compound, space group, theory, result
TiAl, #63, DFT-LDA, average volume per atom 15.5 Å³ per atom
TiTa3C2, P3m1, HSE, ΔE_f -0.77 eV per atom